According to PBEsol, GaIn3PAs3 grown anion-first on Ga2AsSb that is strained by −1% has a magnitude of the lattice strain in the barrier layer of 1.69 %.
At the HSE (33% exact exchange) defect and phase energies in mass action level, 10^17.8 cm⁻³ Mg-doped InP from growth at 950 °C and anion share 0.7 shows a dopant chemical potential relative to saturation of -0.441 eV.
According to r²SCAN, the (21-30) surface of Zr5CuSb3 (space group P63/mcm) has a vacuum work function of 3.99 eV.
According to our DFT code (LDA), AlSb on In2PAs at −1% strain, cation first (remark: positive if it keeps its carrier in the second material) has a VBO of -0.480 eV and a conduction band edge offset of 1.20 eV.
According to r²SCAN, BaAuGa (space group P2_13) has a calculated density of 7.93 g/cc, a formation energy ΔE_cp relative to the most competing phases of -42 meV atom⁻¹, an E_coh per atom of 3.50 eV atom⁻¹ and a total DOS at the Fermi energy of 0.23 per eV per atom.
At the r²SCAN level, the (010) surface of SrPd (space group Cmcm) shows a surface energy γ of 0.45 J/m².
At the VASP (PBE) level, In in Cu at 430 °C and +1.5 GPa (remark: positive pressure is hydrostatic tension) shows a binding energy of a vacancy to the solute of 0.279 eV, a migration barrier for solute–vacancy exchange of 0.320 eV, an activation energy of diffusion of the solute of 1.52 eV and a log₁₀ D_solute (cm²/s) of -12.86.
According to r²SCAN, SiO2: α-quartz with 1 O and 1 P added, and 1 Si removed, in charge state +1, structure b6f002 has an energy referenced to the starting point of -2.80 eV.
At the r2SCAN+rVV10 level, HgSnAs2 (space group I-42d) shows a minimum swap energy ΔE_swap over pairs of unlike atoms of 0.66 eV.
According to r2SCAN+rVV10, orthorhombic perovskite strontium hafnium oxide (space group Pnma) has a net magnetization of 0.00 Bohr magnetons per atom.
According to QSGW with the vertex, RbKI2 (space group Fm-3m) has a vertex-corrected QSGW band gap of 5.90 eV and a minimum direct band gap from QSGW with vertex corrections of 6.25 eV.
At the DFT code (PBEsol) level, ZrO2: monoclinic ZrO2 with 2 H added, structure 44ce44 shows an energy referenced to the starting point of -1.17 eV.
According to r²SCAN, a (010)-oriented BaCeNi2N2 surface (space group Pmn2_1) has a surface energy γ of 0.39 J/m².
According to VASP (PBEsol), 10^18.3 cm⁻³ Mg-doped GaP from growth at 700 °C and anion share 0.94 has a log10 p (cm^-3) of 18.20, an acceptor depth of 0.0392 eV and a dopant chemical potential relative to saturation of 0.230 eV.
At the r²SCAN level, LaIr2B2 (space group Fddd) shows an average volume per atom of 15.3 Å3/atom.
According to VASP (PBEsol with hybrid band edges), CuBr–CuI alloy (10% CuI) doped with Li to 10^17.9 cm⁻³ and grown at 200 °C at anion share 0.95 has a log10 p (cm^-3) of 16.28, an acceptor depth of 0.229 eV, a base-10 logarithm of the compensating charge per cubic centimeter of 18.68 and a dopant chemical potential relative to saturation of -0.374 eV.